gaseous Sc(NMe2)2(OH)⁻, doublet, anion of: bis(dimethylamido)(hydroxo)scandium by ωB97X-D3(BJ) -> Hirshfeld charge on the Sc atom 0.13 e, Hirshfeld charge on each dimethylamido ligand -0.38 e, Hirshfeld charge on the hydroxo ligand -0.35 e, Hirshfeld spin population on the Sc atom 0.87, Hirshfeld spin population on each dimethylamido ligand 0.05, Hirshfeld spin population on the hydroxo ligand 0.02